Computed values

| Compound | System | Theory | Remark | Result |
|---|---|---|---|---|
| bare (110) face of tungsten | reaction Hf(OtBu)4 → Hf(OtBu)3* + OtBu* (Hf(OtBu)4 = tetrakis(tert-butoxo)hafnium) at a full inhibitor layer of 3-hexyne (bound by hexyne → C6H9* + ½ H2; 3.4 per nm²), less one molecule per cell,, 1.48 nm² surface unit cell | r²SCAN+rVV10 | not checked against measurements | transition-state energy (relative to the separated reactants) 1.57 eV; activation barrier (from the adsorbed state) 2.64 eV; shift of the transition-state energy by the inhibitor (inhibited less uninhibited surface, each at its best site) 4.48 eV; reaction energy (from the separated reactants to the adsorbed products) 0.62 eV |
| bare TiN(100) | reaction Mo(C6H6)2 → C12H11Mo* + H* (by C-H scission, with the H going to the surface's N), 1.16 nm² cell | optB88-vdW//r²SCAN+rVV10 | r2SCAN+rVV10 missed its lab check on barriers; a structure isn't fully relaxed | transition-state energy (relative to the separated reactants) 0.31 eV |
| OH-terminated amorphous SiO2 (4.1 OH nm⁻²) | reaction O-H* + Ru(chd)(CO)3 → O-Ru(CO)3(chd·H)* (Ru(chd)(CO)3 = tricarbonyl(1,3-cyclohexadiene)ruthenium) at a full inhibitor layer of (dimethylamino)trimethylsilane (bound by SiMe3(NMe2) + H* → SiC3H9* + C2H7N; 2.8 per nm²), less one molecule per cell,, 1.45 nm² surface unit cell | optB88-vdW//r²SCAN+rVV10 | not checked against measurements; one patch of a glass that a learned potential made; the slab has a lower form | transition-state energy (relative to the separated reactants) 1.06 eV; activation barrier (from the adsorbed state) 1.96 eV; shift of the transition-state energy by the inhibitor (inhibited less uninhibited surface, each at its best site) 1.41 eV; reaction energy (from the separated reactants to the adsorbed products) -0.24 eV |
| bare (0001) face of ruthenium | reaction Ru(EtCp)(dmpd) → C14H19Ru* + H* (by C-H scission; Ru(EtCp)(dmpd) = (2,4-dimethylpentadienyl)(ethylcyclopentadienyl)ruthenium) at a full inhibitor layer of pyridine (bound by pyridine → pyridine*; 2.5 per nm²), less one molecule per cell,, 1.57 nm² surface unit cell | optB88-vdW//r²SCAN+rVV10 | not checked against measurements; an unconfirmed saddle | transition-state energy (relative to the separated reactants) -0.75 eV; activation barrier (from the adsorbed state) 0.38 eV; shift of the transition-state energy by the inhibitor (inhibited less uninhibited surface, each at its best site) 0.29 eV |
| OH-terminated amorphous HfO2 (6.7 OH nm⁻²) | reaction [C6H6N]* + Ru(tmm)(CO)3 → [C6H6N]Ru(tmm)(CO)2* + CO (Ru(tmm)(CO)3 = tricarbonyl(trimethylenemethane)ruthenium) at a full inhibitor layer of aniline (bound by aniline + OH* → C6H6N* + H2O; 4.2 per nm²), less one molecule per cell,, 1.19 nm² surface unit cell | ωB97M-V//r²SCAN+rVV10 | not checked against measurements; from a constrained structure, not a true saddle; one patch of a glass that a learned potential made | transition-state energy (relative to the separated reactants) 1.70 eV; activation barrier (from the adsorbed state) 2.39 eV |
| bare Cu(111) | reaction Hf(NMe2)4 → Hf(NMe2)3* + NMe2* (Hf(NMe2)4 = tetrakis(dimethylamido)hafnium) at a full inhibitor layer of hexanethiol (bound by HexSH → C6H13S* + ½ H2; 6.1 per nm²), less one molecule per cell,, 1.48 nm² cell | optB88-vdW//r²SCAN+rVV10 | not checked against measurements; a surface atom is drawn up, over an unknown barrier; from a constrained structure, not a true saddle; its electronic state is in doubt | transition-state energy (relative to the separated reactants) 3.22 eV; activation barrier (from the adsorbed state) 4.03 eV |
| a-Si3N4 surface bearing 4.3 NH2 groups and 4.3 NH groups per nm² | reaction N-H* + Hf(MeCp)2Me(OMe) → N-Hf(MeCp)2(OMe)* + CH4 (Hf(MeCp)2Me(OMe) = methoxo(methyl)bis(methylcyclopentadienyl)hafnium) at a full inhibitor layer of acetylacetone (enol) (bound by Hacac + NH2* → C5H7O2* + NH3; 3.4 per nm²), less one molecule per cell,, 1.16 nm² surface unit cell | r²SCAN+rVV10 | not checked against measurements; an unconfirmed saddle; its edge-sharing tetrahedra may be unusually reactive; one patch of a glass that a learned potential made; the slab has a lower form | transition-state energy (relative to the separated reactants) 1.39 eV; activation barrier (from the adsorbed state) 2.31 eV; shift of the transition-state energy by the inhibitor (inhibited less uninhibited surface, each at its best site) 1.37 eV |
| hydrogenated amorphous silicon nitride (a-SiN:H, 20 at.% H, Si44N62H26 supercell) | reaction Si-N + CH3OH → Si-OCH3 + H-N of one molecule with one Si-N bond, arithmetic mean across 3 typical bonds | PBE0-D3(BJ) on r²SCAN+rVV10 geometries | barely checked against measurements; the glass is a bond-switching model; probably about 0.2 eV too low, to judge by coupled cluster on molecules; many such bonds gave no path; at some sites the attacked bond doesn't fully break; a higher saddle may lie on the way; at some sites it includes a lasting rearrangement of the glass | transition-state energy (relative to the free gas and the empty glass) 2.63 eV |
| amorphous Al2O3 with 7.2 OH per nm² | reaction O-H* + MoOF4 → O-MoOF3* + HF at a full inhibitor layer of acetic acid (bound by AcOH + OH* → C2H3O2* + H2O; 5.4 per nm²), less one molecule per cell,, 1.11 nm² cell | r²SCAN+rVV10 | not checked against measurements; one patch of a glass that a learned potential made; the reference layer relaxed to a lower form; the slab has a lower form | transition-state energy (relative to the separated reactants) 0.48 eV; activation barrier (from the adsorbed state) 1.51 eV; shift of the transition-state energy by the inhibitor (inhibited less uninhibited surface, each at its best site) 1.81 eV; reaction energy (from the separated reactants to the adsorbed products) -0.01 eV; reaction energy (from the separated reactants to the separated products) -0.14 eV |
| bare (110) face of molybdenum | reaction [C5H14NSi]* + InMe3 → Me* + [C5H14NSi]InMe2* (InMe3 = trimethylindium) at a full inhibitor layer of (dimethylamino)trimethylsilane (bound by SiMe3(NMe2) → SiC5H14N* + ½ H2; 2.0 per nm²), 1.54 nm² surface unit cell | optB88-vdW//r²SCAN+rVV10 | not checked against measurements; from a constrained structure, not a true saddle | transition-state energy (relative to the separated reactants) 0.32 eV; activation barrier (from the adsorbed state) 0.86 eV |
| Cu2O(100) slab with 5.6 bridge-bonded OH per nm² (native Cu oxide model) | reaction HfCl4 → HfCl3* + Cl* at a full inhibitor layer of (dimethylamino)trimethylsilane (bound by SiMe3(NMe2) + H* → SiC3H9* + C2H7N; 2.8 per nm²), less one molecule per cell,, 1.43 nm² surface unit cell | rev-vdW-DF2//r²SCAN+rVV10 | not checked against measurements; from a constrained structure, not a true saddle | transition-state energy (relative to the separated reactants) -0.91 eV; activation barrier (from the adsorbed state) 0.42 eV; shift of the transition-state energy by the inhibitor (inhibited less uninhibited surface, each at its best site) -0.10 eV |
| phosphorus-doped oxide (PSG) with 1 P per 8 Si (Si32P4O74 cell) | reaction P-O + HCl → P-Cl + H-O of one molecule with one P-O bond, at a representative 1.57 Å P–O bond, attacked P coordinated by 4 O, leaving O by 1 P and 1 Si, P–O–Si angle 134° | rev-vdW-DF2 on r²SCAN+rVV10 geometries | barely checked against measurements; the glass is a bond-switching model; probably about 0.2 eV too low, to judge by coupled cluster on molecules | transition-state energy (relative to the free gas and the empty glass) 2.02 eV; activation barrier (from the molecule's lowest state beside the bond) 2.41 eV |
| Si32C16O48H32 supercell representing OSG (SiCOH) with one CH2 bridge per three oxygen bridges | reaction Si-O + NH3 → Si-NH2 + H-O of one molecule with one Si-O bond, one site picked for a low-lying product, d(Si–O) = 1.62 Å, ∠Si–O–Si = 131°, attacked Si bound to 4 O, leaving O to 2 Si | rev-vdW-DF2 on r²SCAN+rVV10 geometries | barely checked against measurements; the glass is a bond-switching model; probably about 0.2 eV too low, to judge by coupled cluster on molecules | transition-state energy (relative to the free gas and the empty glass) 2.38 eV; activation barrier (from the molecule's lowest state beside the bond) 2.84 eV |
| bare (0001) face of cobalt | reaction Ru(EtCp)2 → Ru(EtCp)* + EtCp* (Ru(EtCp)2 = bis(ethylcyclopentadienyl)ruthenium) at a full inhibitor layer of acetylacetone (enol) (bound by Hacac → C5H7O2* + ½ H2; 2.7 per nm²), 1.47 nm² surface unit cell | optB88-vdW//r²SCAN+rVV10 | not checked against measurements; from a constrained structure, not a true saddle | transition-state energy (relative to the separated reactants) 4.09 eV; activation barrier (from the adsorbed state) 5.04 eV; shift of the transition-state energy by the inhibitor (inhibited less uninhibited surface, each at its best site) 4.54 eV |
| amorphous Si2N2O | reaction Si-O + NH3 → Si-NH2 + H-O of one molecule with one Si-O bond, lowest found in a search over such bonds | rev-vdW-DF2 on r²SCAN+rVV10 geometries | barely checked against measurements; a learned potential made the glass; probably about 0.2 eV too low, to judge by coupled cluster on molecules; the attacked bond doesn't fully break | transition-state energy (relative to the free gas and the empty glass) 0.29 eV |
| OH-terminated amorphous Ta2O5 (4.7 OH nm⁻²) | reaction O-[C3H9Si]* + MoCl5 → O-MoCl4* + [C3H9Si]Cl at a full inhibitor layer of (dimethylamino)trimethylsilane (bound by SiMe3(NMe2) + H* → SiC3H9* + C2H7N; 3.9 per nm²), less one molecule per cell,, 1.27 nm² surface unit cell | optB88-vdW//r²SCAN+rVV10 | not checked against measurements; one patch of a glass that a learned potential made; the slab has a lower form | transition-state energy (relative to the separated reactants) 1.73 eV; activation barrier (from the adsorbed state) 2.41 eV; reaction energy (from the separated reactants to the adsorbed products) 0.09 eV; reaction energy (from the separated reactants to the separated products) -0.22 eV |